Relaxed structures from a DFT study of the aqueous cleavage of the Si-N bond of Si(NHSiH3)F2-NHSiH3 (a cluster model of silicon nitride) by water (helped by NH3); 3 further explicit waters

They can include metastable forms and fragments. Learned potentials proposed many of the starting structures.

The reactants' complex (2 F, 19 H, 3 N, 4 O and 3 Si atoms, singlet), relaxed in B3LYP-D4 in a continuum of water:
31
pbc="F F F"
F -1.225 0.031 -2.917
Si -0.371 -0.782 -1.81
F 0.21 -1.982 -2.724
N -1.441 -1.291 -0.618
Si -3.157 -1.56 -0.659
N 0.949 0.081 -1.214
Si 2.51 0.406 -1.915
O -0.117 1.414 1.956
N -1.65 2.368 -0.059
O 2.651 1.234 1.513
O -0.089 -1.293 1.993
O 2.605 -1.613 1.549
H -1.011 -1.408 0.315
H -3.919 -0.384 -0.161
H -3.49 -2.722 0.2
H -3.565 -1.827 -2.058
H 0.8 0.506 -0.297
H 2.824 1.852 -1.824
H 2.442 -0.001 -3.338
H 3.596 -0.356 -1.25
H -0.373 1.893 2.758
H -0.703 1.782 1.21
H -2.058 3.279 0.162
H -2.429 1.746 -0.284
H -1.113 2.491 -0.921
H 2.74 0.257 1.501
H 1.692 1.375 1.669
H -0.154 -0.305 2.073
H -0.488 -1.653 2.799
H 2.702 -1.946 0.644
H 1.63 -1.593 1.708

The products' complex (2 F, 19 H, 3 N, 4 O and 3 Si atoms, singlet), relaxed in B3LYP-D4 in a continuum of water:
31
pbc="F F F"
F 0.109 -1.751 -1.902
Si -0.608 -1.149 -0.452
F -1.381 -0.515 0.989
N -1.269 -2.702 -0.073
Si -2.238 -3.135 1.285
N 2.943 -0.101 -1.654
Si 2.41 1.428 -2.3
O -1.279 2.614 -0.483
N 0.642 1.807 1.445
O -1 0.509 3.474
O 0.869 -0.639 0.159
O -1.475 0.013 -1.331
H -1.052 -3.452 -0.726
H -1.565 -2.922 2.594
H -2.531 -4.591 1.167
H -3.543 -2.424 1.343
H 3.814 -0.082 -1.119
H 3.331 2.034 -3.3
H 1.095 1.212 -2.947
H 2.274 2.37 -1.164
H -1.377 1.693 -0.833
H 2.996 -0.875 -2.32
H -0.012 2.295 0.795
H 0.163 1.625 2.343
H -0.933 3.131 -1.226
H -1.821 0.931 3.771
H -1.241 0.044 2.646
H 1.613 -0.586 -0.497
H 0.869 0.88 1.006
H 1.489 2.363 1.591
H -1.29 -0.026 -2.281

An intermediate (2 F, 19 H, 3 N, 4 O and 3 Si atoms, singlet), relaxed in B3LYP-D4 in a continuum of water:
31
pbc="F F F"
F -0.249 -0.271 -0.469
Si -0.443 1.402 -1.022
F -0.599 3.047 -1.502
N -2.161 1.194 -0.905
Si -3.023 -0.212 -0.41
N 0.502 1.006 -2.421
Si 1.218 -0.508 -2.819
O 0.396 1.86 0.398
N 1.35 -1.171 2.547
O 0.172 -2.768 0.482
O 2.803 0.582 0.843
O -0.625 0.865 2.763
H -2.727 2.003 -1.154
H -2.778 -1.402 -1.267
H -4.475 0.107 -0.491
H -2.739 -0.623 0.993
H 0.661 1.764 -3.081
H 2.231 -0.967 -1.829
H 1.92 -0.336 -4.121
H 0.239 -1.614 -2.982
H 0.953 -1.914 1.935
H 0.511 2.82 0.471
H 2.048 -0.626 1.994
H 1.782 -1.579 3.381
H 0.584 -0.512 2.807
H -0.684 -3.177 0.681
H -0.05 -1.916 0.051
H 1.967 1.067 0.636
H 3.029 0.123 0.019
H -1.5 0.5 2.558
H -0.31 1.254 1.912

An intermediate (2 F, 19 H, 3 N, 4 O and 3 Si atoms, singlet), relaxed in B3LYP-D4 in a continuum of water:
31
pbc="F F F"
F -0.841 2.77 0.91
Si -0.421 1.191 0.696
F -1.85 0.691 1.475
N 0.549 0.406 1.881
Si -0.021 -0.557 3.201
N 1.216 1.9 -0.204
Si 0.991 2.564 -1.861
O 0.726 -1.547 -1.527
N -3.028 -0.945 -1.045
O -0.726 -3.298 0.12
O -0.83 0.534 -0.766
O 3.04 -0.361 -0.614
H 1.562 0.457 1.799
H -0.848 0.2 4.174
H 1.181 -1.066 3.912
H -0.818 -1.733 2.758
H 1.637 2.607 0.409
H 2.1 3.517 -2.105
H -0.3 3.273 -1.94
H 1.074 1.445 -2.817
H 1.921 1.137 -0.265
H 0.166 -0.745 -1.36
H -2.784 -1.867 -0.673
H -3.853 -0.626 -0.532
H -3.317 -1.084 -2.016
H -0.208 -2.709 -0.474
H -0.859 -2.773 0.924
H 0.676 -1.709 -2.481
H -1.714 0.017 -0.837
H 2.281 -0.891 -0.956
H 3.297 -0.798 0.211

An intermediate (2 F, 19 H, 3 N, 4 O and 3 Si atoms, singlet), relaxed in B3LYP-D4 in a continuum of water:
31
pbc="F F F"
F -0.044 2.576 1.134
Si 0.173 0.94 1.085
F -1.237 0.706 2.033
N 1.151 0.233 2.321
Si 0.564 -0.504 3.771
N 1.948 1.449 0.066
Si 1.688 2.031 -1.606
O 0.846 -1.867 -1.402
N -2.238 -1.612 0.178
O -1.627 -2.01 -2.771
O -0.339 0.178 -0.235
O -1.965 0.742 -2.246
H 2.159 0.174 2.191
H -0.108 0.448 4.694
H 1.749 -1.057 4.48
H -0.379 -1.626 3.524
H 2.465 2.136 0.626
H 2.851 2.863 -1.999
H 0.462 2.85 -1.66
H 1.599 0.855 -2.493
H 2.544 0.613 0.044
H 0.481 -1.05 -0.944
H -1.961 -2.314 0.871
H -3.135 -1.203 0.457
H -2.334 -2.057 -0.748
H -0.72 -2.073 -2.396
H -1.809 -1.044 -2.737
H 1.563 -1.542 -1.965
H -1.476 -0.844 0.088
H -1.558 1.362 -2.868
H -1.314 0.649 -1.491

An intermediate (2 F, 19 H, 3 N, 4 O and 3 Si atoms, singlet), relaxed in B3LYP-D4 in a continuum of water:
31
pbc="F F F"
F 1.106 0.279 2.012
Si 0.81 0.229 0.314
F 0.498 1.866 0.344
N 2.433 -0.278 0.031
Si 3.618 -0.675 1.223
N -0.561 -0.789 0.571
Si -1.149 -1.385 2.081
O -3.449 1.446 -0.046
N 0.831 -1.883 -2.783
O -1.768 2.697 1.73
O 0.513 0.303 -1.503
O -1.843 1.261 -2.24
H 2.742 -0.355 -0.936
H 4.827 -1.141 0.49
H 3.188 -1.768 2.133
H 4.025 0.476 2.07
H -1.092 -1.076 -0.248
H -2.34 -2.224 1.779
H -1.578 -0.314 3.017
H -0.167 -2.237 2.802
H -2.442 1.333 -1.451
H -2.887 1.886 0.639
H 0.033 -2.093 -3.388
H 0.939 -2.673 -2.141
H 1.663 -1.862 -3.378
H -1.87 3.661 1.718
H -0.908 2.526 1.3
H 0.643 -0.631 -2.06
H -3.645 0.568 0.315
H -0.365 0.7 -1.781
H -1.802 2.155 -2.612
